Simulation summary

Compound  Symmetry  Case  Method  Remark  Result
a free-standing (010) film of 6 cation layers cut from polar orthorhombic (Pca21) Hf0.5Zr0.5O2  -  polar axis c, Hf and Zr in alternate planes, at -3% biaxial strain, bare  one-shot HSE06 on r²SCAN+rVV10 orbitals and geometries  not checked against measurements; the k-mesh can miss a band edge  electron affinity (EA) based on the bulk conduction band edge, averaged over the top and bottom surfaces 2.84 eV
clean (110) surface of tungsten  -  reaction HfCp2Me2 → Hf(C5H5)2Me* + Me* (HfCp2Me2 = bis(cyclopentadienyl)dimethylhafnium) at a full inhibitor layer of (dimethylamino)trimethylsilane (bound by SiMe3(NMe2) → SiC5H14N* + ½ H2; 2.0 per nm²), less one molecule per cell,, supercell area 1.48 nm², p_gas = 10 Pa  transition-state theory on optB88-vdW//r²SCAN+rVV10  not checked against measurements; with estimated vibrations  log10 of the forward rate per site in s⁻¹ at 250 °C, ignoring the reverse reaction 4.1
titanium(IV) carbide  Fm-3m  C lattice sites left vacant at random, c = 2.9/100 per lattice site, or 6% relative to C sites only, static ions, directional average  r²SCAN + Kubo-Greenwood on PBEsol geometries  not checked against measurements; the cells have too few levels near the Fermi level for a sure extrapolation  ρ_res 177 uOhm cm; specific residual resistivity of the defects ρ0/c 61 μΩ cm per % of sites
HfF4 (bulk)  C2/c  etch reaction HfF4(s) + 2 CH3OH(g) → HfF2(OCH3)2(g) + 2 HF(g)  ωB97M-V//r²SCAN+rVV10  only r2SCAN+rVV10 has a lab check's verdict  overall energy of reaction per atom etched 3.52 eV
[SiF5(H2O)]⁻ in aqueous solution  -  octahedral coordination, spin singlet  B3LYP-D4/C-PCM with no outer waters  -  r(O–H) for the most positive H 0.973 Å; vibrational ZPE 102.2 kJ/mol; CN_Si 6
butanal adsorbed on Si(100)-(2×1), with one OH and one H on each dimer, and every OH on the same side of the row  -  coverage 0.85 per nm², intact  r²SCAN+rVV10  at best metastable, as a reacted form is lower in r2SCAN+rVV10  adsorbate net charge from Bader analysis 0.01 e; ΔE_vac on adsorption -0.42 eV
antipolar orthorhombic (Pbca) HfO2 with Be on 6.25% of the cation sites and compensating vacancies on 3.12% of the O sites  -  stress-free, one quasi-random Hf30Be2O62 cell  r²SCAN+rVV10  not checked against measurements  min(apc, bpc, cpc) 5.008 Å; intermediate-length cell edge in the pseudocubic setting 5.064 Å; length of the longest pseudocubic cell edge 5.187 Å
amorphous SiO2 with a surface OH concentration of 4.1 per nm²  -  reaction O-SiMe(OMe)2* + H2O → O-SiMe(OH)(OMe)* + MeOH (co-reactant's ligand exchange; following O-H* + SiMe(OMe)3 → O-SiMe(OMe)2* + MeOH; the grafted Si is bonded to one O of the surface), periodic surface cell, 1.45 nm²  RPBE//r²SCAN+rVV10  not checked against measurements; one patch of a glass that a learned potential made  adsorption energy before reaction (negative if bound) -0.08 eV; reaction energy after desorption of the gaseous product, relative to the separated reactants 0.12 eV; best-site reaction energy including product desorption, from separated reactants to separated products (best of the sites found) -0.11 eV; pre-desorption reaction energy, from separated reactants to adsorbed products 0.14 eV; desorption energy of the gas-phase product -0.02 eV